With DFT-r2SCAN, we obtain for La2Co2O3Se2 (I4/mmm) (spins ferromagnetic) a magnetic moment per atom of 0.67 μ_B/atom.